Computed values

1. reaction Al(iPr-amd)Cl2* → Al(iPr-amd)Cl* + Cl* on Al/Ni-terminated NiAl(110), iPr-amd: N,N'-diisopropylacetamidinate: optB88-vdW//rev-vdW-DF2 (remark: this method puts whole depositions too far uphill) ΔE_rxn (species adsorbed separately) 0.05 eV